{"formula": "monoclinic V₂Tl₃CsO₆", "sg": "Pm, no. 6", "case": "temperature: 300", "xc": "Boltzmann equation in PET-OMat, on a structure that the potential relaxed and DFT didn't", "mean width of the phonons, as a share of their frequency, at 300 K by the Boltzmann equation in a learned potential [%]": 9.18}
{"formula": "orthorhombic GaCsO₂", "sg": "Pbca, no. 61", "case": "temperature: 300", "xc": "Boltzmann equation in PET-MAD, on a structure that the potential relaxed and DFT didn't", "mean width of the phonons, as a share of their frequency, at 300 K by the Boltzmann equation in a learned potential [%]": 9.45}
{"formula": "orthorhombic FeRbO₂", "sg": "P2₁2₁2₁, no. 19", "case": "temperature: 300", "xc": "Boltzmann equation in PET-OMat, on a structure that the potential relaxed and DFT didn't", "mean width of the phonons, as a share of their frequency, at 300 K by the Boltzmann equation in a learned potential [%]": 8.20}
{"formula": "La4Se2SO8", "sg": "P-1", "case": "temperature: 300", "xc": "Boltzmann equation in PET-MAD, on a structure that the potential relaxed and DFT didn't", "mean width of the phonons, as a share of their frequency, at 300 K by the Boltzmann equation in a learned potential [%]": 14.18}
{"formula": "tetragonal V₄MnZnK₄O₁₄", "sg": "P4̄, no. 81", "case": "temperature: 300", "xc": "Boltzmann equation in PET-OMat, on a structure that the potential relaxed and DFT didn't", "mean width of the phonons, as a share of their frequency, at 300 K by the Boltzmann equation in a learned potential [%]": 9.76}
{"formula": "hexagonal LaAgTl₂Te₃", "sg": "P6₃/mmc, no. 194", "case": "temperature: 300", "xc": "Boltzmann equation in PET-MAD, on a structure that the potential relaxed and DFT didn't", "mean width of the phonons, as a share of their frequency, at 300 K by the Boltzmann equation in a learned potential [%]": 14.10}
{"formula": "trigonal V₆PtSr₂Ba₈O₂₄", "sg": "P3̄, no. 147", "case": "temperature: 300", "xc": "Boltzmann equation in PET-MAD, on a structure that the potential relaxed and DFT didn't", "mean width of the phonons, as a share of their frequency, at 300 K by the Boltzmann equation in a learned potential [%]": 12.37}
{"formula": "RuAl2", "sg": "I4/mmm", "case": "temperature: 300", "xc": "Boltzmann equation in PET-MAD, on a structure that the potential relaxed and DFT didn't", "mean width of the phonons, as a share of their frequency, at 300 K by the Boltzmann equation in a learned potential [%]": 0.68, "share of the lattice thermal conductivity that is tunnelling between modes at 300 K by the Boltzmann equation in a learned potential [%]": 0.49, "share of the heat-carrying phonons' scattering that is by four-phonon collisions at 300 K by the Boltzmann equation in a learned potential [%]": 5.8, "free path beyond which half of the heat is carried at 300 K by the Boltzmann equation in a learned potential [nm]": 23.4}
{"formula": "AuVS2", "sg": "P63/mmc", "case": "temperature: 300", "xc": "Boltzmann equation in PET-OMat, on a structure that the potential relaxed and DFT didn't", "mean width of the phonons, as a share of their frequency, at 300 K by the Boltzmann equation in a learned potential [%]": 5.90, "share of the lattice thermal conductivity that is tunnelling between modes at 300 K by the Boltzmann equation in a learned potential [%]": 0.18, "share of the heat-carrying phonons' scattering that is by four-phonon collisions at 300 K by the Boltzmann equation in a learned potential [%]": 8.0, "free path beyond which half of the heat is carried at 300 K by the Boltzmann equation in a learned potential [nm]": 242.4}
{"formula": "tetragonal Zn₃As₂", "sg": "I4₁/acd, no. 142", "case": "temperature: 300", "xc": "Boltzmann equation in PET-MAD, on a structure that the potential relaxed and DFT didn't", "mean width of the phonons, as a share of their frequency, at 300 K by the Boltzmann equation in a learned potential [%]": 19.08}
{"formula": "cubic AgLi₂P", "sg": "F4̄3m, no. 216", "case": "temperature: 300", "xc": "Boltzmann equation in PET-MAD, on a structure that the potential relaxed and DFT didn't", "mean width of the phonons, as a share of their frequency, at 300 K by the Boltzmann equation in a learned potential [%]": 17.77}
{"formula": "tetragonal ZnCd₂AsP", "sg": "I4₁/acd, no. 142", "case": "temperature: 300", "xc": "Boltzmann equation in PET-MAD, on a structure that the potential relaxed and DFT didn't", "mean width of the phonons, as a share of their frequency, at 300 K by the Boltzmann equation in a learned potential [%]": 12.73}
{"formula": "trigonal Cu₃TlO₂", "sg": "P3̄m1, no. 164", "case": "temperature: 300", "xc": "Boltzmann equation in PET-MAD, on a structure that the potential relaxed and DFT didn't", "mean width of the phonons, as a share of their frequency, at 300 K by the Boltzmann equation in a learned potential [%]": 13.52}
{"formula": "RuBeSi", "sg": "I4mm", "case": "temperature: 300, grain: 20", "xc": "Boltzmann equation in PET-MAD, on a structure that the potential relaxed and DFT didn't", "mean width of the phonons, as a share of their frequency, at 300 K by the Boltzmann equation in a learned potential [%]": 0.80, "share of the lattice thermal conductivity that is tunnelling between modes at 300 K by the Boltzmann equation in a learned potential [%]": 0.00, "share of the heat-carrying phonons' scattering that is by four-phonon collisions at 300 K by the Boltzmann equation in a learned potential [%]": 3.0, "free path beyond which half of the heat is carried at 300 K by the Boltzmann equation in a learned potential [nm]": 25.9}
{"formula": "rhombohedral Au₅Ag₃S₄", "sg": "R3̄m, no. 166", "case": "temperature: 300", "xc": "Boltzmann equation in PET-MAD, on a structure that the potential relaxed and DFT didn't", "mean width of the phonons, as a share of their frequency, at 300 K by the Boltzmann equation in a learned potential [%]": 13.90}
{"formula": "rhombohedral PbTl₂S₂", "sg": "R3̄m, no. 166", "case": "temperature: 300", "xc": "Boltzmann equation in PET-MAD, on a structure that the potential relaxed and DFT didn't", "mean width of the phonons, as a share of their frequency, at 300 K by the Boltzmann equation in a learned potential [%]": 9.13}
{"formula": "Mg4Zr15O34", "sg": "P-1", "case": "temperature: 300", "xc": "Boltzmann equation in PET-MAD, on a structure that the potential relaxed and DFT didn't", "mean width of the phonons, as a share of their frequency, at 300 K by the Boltzmann equation in a learned potential [%]": 8.08}
{"formula": "Ag2CdSnSe4", "sg": "I-4", "case": "temperature: 300", "xc": "Boltzmann equation in PET-MAD, on a structure that the potential relaxed and DFT didn't", "mean width of the phonons, as a share of their frequency, at 300 K by the Boltzmann equation in a learned potential [%]": 8.75}
{"formula": "orthorhombic Ag₂SiO₃", "sg": "Pca2₁, no. 29", "case": "temperature: 300", "xc": "Boltzmann equation in PET-MAD, on a structure that the potential relaxed and DFT didn't", "mean width of the phonons, as a share of their frequency, at 300 K by the Boltzmann equation in a learned potential [%]": 11.80}
{"formula": "Tl5AlO4", "sg": "P21/c", "case": "temperature: 300", "xc": "Boltzmann equation in PET-MAD, on a structure that the potential relaxed and DFT didn't", "mean width of the phonons, as a share of their frequency, at 300 K by the Boltzmann equation in a learned potential [%]": 14.86}
{"formula": "Rb2P3", "sg": "Fddd", "case": "temperature: 300", "xc": "Boltzmann equation in PET-MAD, on a structure that the potential relaxed and DFT didn't", "mean width of the phonons, as a share of their frequency, at 300 K by the Boltzmann equation in a learned potential [%]": 9.53}
{"formula": "MnMgO₃ ilmenite", "case": "temperature: 300", "xc": "Boltzmann equation in PET-OMat, on a structure that the potential relaxed and DFT didn't", "mean width of the phonons, as a share of their frequency, at 300 K by the Boltzmann equation in a learned potential [%]": 0.90, "share of the lattice thermal conductivity that is tunnelling between modes at 300 K by the Boltzmann equation in a learned potential [%]": 2.00, "share of the heat-carrying phonons' scattering that is by four-phonon collisions at 300 K by the Boltzmann equation in a learned potential [%]": 5.0, "free path beyond which half of the heat is carried at 300 K by the Boltzmann equation in a learned potential [nm]": 43.7}
{"formula": "rhombohedral CuCs₄SbTe", "sg": "R3m, no. 160", "case": "temperature: 300", "xc": "Boltzmann equation in PET-MAD, on a structure that the potential relaxed and DFT didn't", "mean width of the phonons, as a share of their frequency, at 300 K by the Boltzmann equation in a learned potential [%]": 8.69}
{"formula": "orthorhombic GaCsSCl₂", "sg": "Pnma, no. 62", "case": "temperature: 300", "xc": "Boltzmann equation in PET-MAD, on a structure that the potential relaxed and DFT didn't", "mean width of the phonons, as a share of their frequency, at 300 K by the Boltzmann equation in a learned potential [%]": 9.02}
{"formula": "hexagonal Ti₂NaCl₉", "sg": "P6₃/m, no. 176", "case": "temperature: 300", "xc": "Boltzmann equation in PET-MAD, on a structure that the potential relaxed and DFT didn't", "mean width of the phonons, as a share of their frequency, at 300 K by the Boltzmann equation in a learned potential [%]": 9.90}
{"formula": "orthorhombic CsGeBi", "sg": "Imm2, no. 44", "case": "temperature: 300", "xc": "Boltzmann equation in PET-MAD, on a structure that the potential relaxed and DFT didn't", "mean width of the phonons, as a share of their frequency, at 300 K by the Boltzmann equation in a learned potential [%]": 8.72}
{"formula": "tetragonal SnHfCs₄Cl₁₂", "sg": "P4/mmm, no. 123", "case": "temperature: 300", "xc": "Boltzmann equation in PET-MAD, on a structure that the potential relaxed and DFT didn't", "mean width of the phonons, as a share of their frequency, at 300 K by the Boltzmann equation in a learned potential [%]": 9.00}
{"formula": "tetragonal ZnCuO₂", "sg": "P4₂/mmc, no. 131", "case": "temperature: 300", "xc": "Boltzmann equation in PET-OMat, on a structure that the potential relaxed and DFT didn't", "mean width of the phonons, as a share of their frequency, at 300 K by the Boltzmann equation in a learned potential [%]": 1.52, "share of the lattice thermal conductivity that is tunnelling between modes at 300 K by the Boltzmann equation in a learned potential [%]": 1.80, "share of the heat-carrying phonons' scattering that is by four-phonon collisions at 300 K by the Boltzmann equation in a learned potential [%]": 13.6, "free path beyond which half of the heat is carried at 300 K by the Boltzmann equation in a learned potential [nm]": 33.4}
{"formula": "orthorhombic Tl₂SiTe₄", "sg": "Pnma, no. 62", "case": "temperature: 300", "xc": "Boltzmann equation in PET-MAD, on a structure that the potential relaxed and DFT didn't", "mean width of the phonons, as a share of their frequency, at 300 K by the Boltzmann equation in a learned potential [%]": 8.61}
{"formula": "cubic V₃NaCs₂O₉", "sg": "P2₁3, no. 198", "case": "temperature: 300", "xc": "Boltzmann equation in PET-MAD, on a structure that the potential relaxed and DFT didn't", "mean width of the phonons, as a share of their frequency, at 300 K by the Boltzmann equation in a learned potential [%]": 13.20}
{"formula": "tetragonal V₂ZnK₂O₇", "sg": "P4₂/mnm, no. 136", "case": "temperature: 300", "xc": "Boltzmann equation in PET-MAD, on a structure that the potential relaxed and DFT didn't", "mean width of the phonons, as a share of their frequency, at 300 K by the Boltzmann equation in a learned potential [%]": 11.17}
{"formula": "triclinic CoBa₃O₆", "sg": "P1̄, no. 2", "case": "temperature: 300", "xc": "Boltzmann equation in PET-OMat, on a structure that the potential relaxed and DFT didn't", "mean width of the phonons, as a share of their frequency, at 300 K by the Boltzmann equation in a learned potential [%]": 27.28}